Calculated properties

With rev-vdW-DF2, we obtain for the reaction AlBrI2* → AlBrI* + I* on Al-terminated γ-TiAl(110) (remark: this method puts whole depositions too far uphill) a ΔE_rxn (species adsorbed separately) of -0.03 eV.